Calculated properties

When marcasite-type OsSb2 is calculated with r2SCAN with spin–orbit coupling, the valence spin splitting is 0.00 meV, the valence spin splitting coefficient α is 0.00 eV Å, the conduction spin splitting is 0.00 meV and the conduction spin splitting coefficient α is 0.00 eV Å.
We ran r2SCAN with spin–orbit coupling on monoclinic Li2 P3 (C2/m) and found that its valence spin splitting is 0.00 meV, its valence spin splitting coefficient α is 0.00 eV Å, its conduction spin splitting is 0.00 meV and its conduction spin splitting coefficient α is 0.00 eV Å.
We ran r2SCAN with spin–orbit coupling on orthorhombic Ca1 Mg1 P2 Sr1 (Cmc21) and found that its valence spin splitting is 8 meV, its valence spin splitting coefficient α is 0.11 eV Å and its conduction spin splitting is 0.00 meV.
When C12H6N4 (P21/c) is calculated with r2SCAN with spin–orbit coupling, the valence spin splitting is 0.00 meV, the valence spin splitting coefficient α is 0.00 eV Å, the conduction spin splitting is 0.00 meV and the conduction spin splitting coefficient α is 0.00 eV Å.